Computed values

With GGA-PBEsol, we obtain for Y3Sc2InN6 (Cm) (-1% biaxial strain in the (001) plane) a unit-cell parameter a of 14.31 Å, a lattice parameter b of 3.304 Å, a cell length c of 6.694 Å, a density ρ of 5.992 g/cm3, an average nearest-neighbor distance of 2.266 Å and a shortest In–neighbor distance in the first coordination shell of 2.267 Å.